Task: estimate the HSE result for the Si vacancy in alpha-quartz SiO2 (space group P3221, #154) (most favourable atomic arrangement for each defect charge) (remark: depends on the cell's size; not checked against measurements).
Answer: minimum principal component of the elastic dipole tensor for q = 0 (positive = expansive) -25.3 eV, P2 (q = 0), elastic dipole tensor eigenvalue with P1 ≤ P2 ≤ P3 (positive for expansion) -1.9 eV and maximum eigenvalue of the elastic dipole tensor Pij for q = 0 (positive = expansive) 12.4 eV

Q: What does DD-r²SCAN give for a complex of substitutional C and substitutional As in Si (most favourable atomic arrangement for each defect charge) (remark: the pair may not be bound)?
A: The minimum principal component of the elastic dipole tensor for q = 0 (positive = expansive) is -15.1 eV, the P2 (q = 0), elastic dipole tensor eigenvalue with P1 ≤ P2 ≤ P3 (positive for expansion) is -15.1 eV and the maximum eigenvalue of the elastic dipole tensor Pij for q = 0 (positive = expansive) is 1.1 eV.

Q: What does r²SCAN give for Sn on the Ti site in anatase TiO2 (space group I41/amd, #141) (most favourable atomic arrangement for each defect charge) (remark: the supercell may bias an open shell's anisotropy; not checked against measurements)?
A: The lowest principal value of the defect elastic dipole, q = +1, Fermi energy at the valence-band maximum (expansion positive) is 8.0 eV, the intermediate principal double-force moment of the defect (elastic dipole, positive = expansive), charge +1, Fermi level at the top of the valence band is 9.8 eV and the P_max(q = +1, EF = E_VBM), largest eigenvalue of the elastic dipole tensor (positive = expansion) is 12.4 eV.

Task: estimate the r²SCAN result for Ge on Ni's site in MnP-type NiSi (space group Pnma) (remark: not checked against measurements).
Answer: lowest eigenvalue of the elastic dipole tensor (positive for lattice expansion) 7.5 eV, median of the three elastic dipole tensor eigenvalues (positive when the crystal tends to expand) 10.6 eV and maximum eigenvalue of the elastic dipole tensor Pij (positive = expansive) 15.1 eV

Task: estimate the DD-r²SCAN result for C on Si's site next to interstitial H in beta-Si3N4 (space group P63/m) (in its lowest form at each charge) (remark: not checked against measurements).
Answer: lowest principal value of the defect elastic dipole, q = +1, Fermi energy at the valence-band maximum (expansion positive) -17.4 eV, intermediate principal double-force moment of the defect (elastic dipole, positive = expansive), charge +1, Fermi level at the top of the valence band -6.8 eV and P_max(q = +1, EF = E_VBM), largest eigenvalue of the elastic dipole tensor (positive = expansion) 7.9 eV

Task: estimate the HSE result for As on C's site next to Mg on C's site in C (space group Fd-3m) (in its lowest form at each charge).
Answer: lowest principal value of the defect elastic dipole, q = +1, Fermi energy at the valence-band maximum (expansion positive) 16.1 eV, intermediate principal double-force moment of the defect (elastic dipole, positive = expansive), charge +1, Fermi level at the top of the valence band 66.8 eV and P_max(q = +1, EF = E_VBM), largest eigenvalue of the elastic dipole tensor (positive = expansion) 66.8 eV

Task: estimate the HSE result for O in an interstitial position in AlN (most favourable atomic arrangement for each defect charge) (remark: not checked against measurements).
Answer: minimum principal component of the elastic dipole tensor for q = 0 (positive = expansive) 7.2 eV, P2 (q = 0), elastic dipole tensor eigenvalue with P1 ≤ P2 ≤ P3 (positive for expansion) 11.9 eV and maximum eigenvalue of the elastic dipole tensor Pij for q = 0 (positive = expansive) 16.8 eV

Q: What does HSE give for a Ge interstitial in zinc blende SiGe (space group F-43m, #216) (ordered alloy, ground-state structure in each charge state) (remark: the same atoms are lower as another defect; not checked against measurements)?
A: The minimum principal component of the elastic dipole tensor for q = 0 (positive = expansive) is 5.6 eV, the P2 (q = 0), elastic dipole tensor eigenvalue with P1 ≤ P2 ≤ P3 (positive for expansion) is 7.5 eV and the maximum eigenvalue of the elastic dipole tensor Pij for q = 0 (positive = expansive) is 15.4 eV.

Q: What does DD-r²SCAN give for a N antisite on the Ga site in GaN (most favourable atomic arrangement for each defect charge) (remark: not checked against measurements)?
A: The minimum principal component of the elastic dipole tensor for q = 0 (positive = expansive) is -15.5 eV, the P2 (q = 0), elastic dipole tensor eigenvalue with P1 ≤ P2 ≤ P3 (positive for expansion) is -15.5 eV and the maximum eigenvalue of the elastic dipole tensor Pij for q = 0 (positive = expansive) is 7.4 eV.

Q: What does DD-r²SCAN give for P on In's site in zinc-blende InP (space group F-43m) (in its lowest form at each charge)?
A: The minimum principal component of the elastic dipole tensor for q = 0 (positive = expansive) is -8.3 eV, the P2 (q = 0), elastic dipole tensor eigenvalue with P1 ≤ P2 ≤ P3 (positive for expansion) is -8.3 eV and the maximum eigenvalue of the elastic dipole tensor Pij for q = 0 (positive = expansive) is 1.3 eV.

Q: What does RPBE give for substitutional Ir in α-Ti (remark: the same calculation in PBEsol missed its lab check)?
A: The lowest eigenvalue of the elastic dipole tensor (positive for lattice expansion) is -6.4 eV, the median of the three elastic dipole tensor eigenvalues (positive when the crystal tends to expand) is -4.0 eV and the maximum eigenvalue of the elastic dipole tensor Pij (positive = expansive) is 1.0 eV.

Task: estimate the r²SCAN result for B on the Si site in fluorite-type CoSi2 (remark: not checked against measurements).
Answer: lowest eigenvalue of the elastic dipole tensor (positive for lattice expansion) -10.3 eV, median of the three elastic dipole tensor eigenvalues (positive when the crystal tends to expand) -4.9 eV and maximum eigenvalue of the elastic dipole tensor Pij (positive = expansive) -4.9 eV